Computed values

crystal & symmetry & functional & calculated E$_{g}$ [eV] \\
\hline
NaMnF$_{4}$ & P2$_{1}$/c, No. 14 & r²SCAN+U & 2.14 \\
KBeGaAs$_{2}$ & I-4m2, No. 119 & DFT-HSE06 & 1.15 \\
CuBS$_{3}$ & P2$_{1}$/c, No. 14 & DFT-HSE06 & 2.09 \\
Ba$_{3}$FeO$_{5}$ & Pnma, No. 62 & r²SCAN+U & 0.60 \\